DFT results

According to PET-OMAD-S (machine-learned potential), As1 Ga4 P2 Sb1 in I-42m, #121 has a frequency of the lowest Γ-point optical mode (negative values denote imaginary frequencies) of 80.37 1/cm, a κl,avg (300 K) of 22.97 W/m·K, a phonon thermal conductivity κph in the plane normal to c at 300 K of 24.41 W/m·K, a κL along the c axis at 300 K of 20.09 W/m·K and a direction-averaged lattice contribution to the thermal conductivity at 300 K with every element isotopically pure of 23.43 W/m·K.
According to LDA, Sb2 Se1 Te2 in Immm, #71 has a frequency of the lowest Γ-point optical mode (negative values denote imaginary frequencies) of 28.25 1/cm.
At the GFN1-xTB (tight binding) level, B5N4P in I-4 shows a frequency of the lowest Γ-point optical mode (negative values denote imaginary frequencies) of 477.2 1/cm.
At the PBEsol level, AgKH2 (silver potassium hydride) in R3m, #160 shows a frequency of the lowest Γ-point optical mode (negative values denote imaginary frequencies) of -553.9 1/cm, a direction-averaged optical dielectric constant of 6.661 and a static refractive index n(0) averaged over directions of 2.581.
At the HSE06 level, the Ca-Ti-Pt compound CaTi2Pt2 in I4/mmm, #139 shows a frequency of the lowest Γ-point optical mode (negative values denote imaginary frequencies) of 111.7 1/cm.
At the MACE-MPA-0 (machine-learned potential) level, CaBi2O6 (calcium bismuth oxide) in P-31m, #162 (+1% biaxial strain in (0001), no Poisson relaxation) shows a frequency of the lowest Γ-point optical mode (negative values denote imaginary frequencies) of 70.50 1/cm.
According to PET-OMat-S (machine-learned potential), AgAlTe2 in Pmn21 (-1.6% biaxial strain in the (100) plane) has a frequency of the lowest Γ-point optical mode (negative values denote imaginary frequencies) of 20.46 1/cm.
At the LDA level, NiAs-type ScTe in P63/mmc (+3% uniaxial strain along [11-20], other dimensions held) shows a frequency of the lowest Γ-point optical mode (negative values denote imaginary frequencies) of 119.5 1/cm.
According to r2SCAN, Al2 As2 Ga1 P1 in P3m1, #156 (at 2 gigapascals) has a frequency of the lowest Γ-point optical mode (negative values denote imaginary frequencies) of 64.30 1/cm, a κl,avg (300 K) of 39.96 W/m·K, a phonon thermal conductivity κph in the plane normal to c at 300 K of 45.44 W/m·K, a κL along the c axis at 300 K of 29.00 W/m·K and a direction-averaged lattice contribution to the thermal conductivity at 300 K with every element isotopically pure of 40.49 W/m·K.
At the LDA level, Hg2 Li2 P1 Sb1 in R3m, #160 shows a frequency of the lowest Γ-point optical mode (negative values denote imaginary frequencies) of 21.59 1/cm.
At the r2SCAN level, YPdP (yttrium palladium phosphide) in P63/mmc, #194 (under biaxial strain of +3% in the (0001) plane) shows a frequency of the lowest Γ-point optical mode (negative values denote imaginary frequencies) of 18.37 1/cm.
At the PBEsol level, IrSb2 (iridium antimonide) in Fm-3m, #225 shows a frequency of the lowest Γ-point optical mode (negative values denote imaginary frequencies) of 143.6 1/cm, an electron-phonon coupling strength λ of 0.440 and a mean free path of electrons at 300 K of 9.902 nm.
At the PBEsol level, Ca2SnTe3 in P-3m1 shows a frequency of the lowest Γ-point optical mode (negative values denote imaginary frequencies) of 59.68 1/cm, a κl,avg (300 K) of 2.992 W/m·K, a phonon thermal conductivity κph in the plane normal to c at 300 K of 2.998 W/m·K, a κL along the c axis at 300 K of 2.981 W/m·K and a direction-averaged lattice contribution to the thermal conductivity at 300 K with every element isotopically pure of 3.057 W/m·K.
At the r2SCAN+D3(BJ)-ATM level, NaRhS2 (sodium rhodium sulfide) in P-3m1, #164 (+2% [11-20] uniaxial strain, lateral dimensions fixed) shows a frequency of the lowest Γ-point optical mode (negative values denote imaginary frequencies) of 130.4 1/cm, a direction-averaged optical dielectric constant of 9.643 and a static refractive index n(0) averaged over directions of 3.105.
According to SevenNet-l3i5 (machine-learned potential), Cu3Si2 (copper silicide) in R-3m, #166 has a frequency of the lowest Γ-point optical mode (negative values denote imaginary frequencies) of 73.71 1/cm.
At the r2SCAN level, Cd2HgZnTe4 in P3m1 (+2.25% shear strain between [0001] and [11-20]) shows a frequency of the lowest Γ-point optical mode (negative values denote imaginary frequencies) of 19.22 1/cm.
According to SOGGA, In2Ga2AsP3 in R3m (at 0.5 GPa) has a frequency of the lowest Γ-point optical mode (negative values denote imaginary frequencies) of 37.68 1/cm.
At the HSE06 level, Ruddlesden-Popper Ba2ZrO4 in I4/mmm, #139 (under biaxial strain of -4.5% in the (001) plane) shows a frequency of the lowest Γ-point optical mode (negative values denote imaginary frequencies) of 94.22 1/cm.
According to PBEsol, Li2TlCl3 (lithium thallium chloride) in Immm, #71 has a frequency of the lowest Γ-point optical mode (negative values denote imaginary frequencies) of 40.69 1/cm, a direction-averaged optical dielectric constant of 3.643 and a static refractive index n(0) averaged over directions of 1.909.
According to r2SCAN, F2 S1 Sr2 in P-3m1, #164 has a frequency of the lowest Γ-point optical mode (negative values denote imaginary frequencies) of 104.4 1/cm, a κl,avg (300 K) of 6.028 W/m·K, a phonon thermal conductivity κph in the plane normal to c at 300 K of 5.845 W/m·K, a κL along the c axis at 300 K of 6.394 W/m·K and a direction-averaged lattice contribution to the thermal conductivity at 300 K with every element isotopically pure of 6.046 W/m·K.
According to SevenNet-l3i5 (machine-learned potential), Hf2ZrCN2 in P3m1 (-1.5% uniaxial strain along [11-20]) has a frequency of the lowest Γ-point optical mode (negative values denote imaginary frequencies) of 87.34 1/cm.
According to PBEsol, LaRuP (lanthanum ruthenium phosphide) in P4/nmm, #129 has a frequency of the lowest Γ-point optical mode (negative values denote imaginary frequencies) of 104.1 1/cm.
According to r2SCAN, cubic BaMoO3 (uniaxially strained by -1% along [111]) has a frequency of the lowest Γ-point optical mode (negative values denote imaginary frequencies) of 143.1 1/cm.
At the HSE12s level, SrMgZnSi2 (strontium magnesium zinc silicide) in I-4m2, #119 shows a frequency of the lowest Γ-point optical mode (negative values denote imaginary frequencies) of 93.71 1/cm.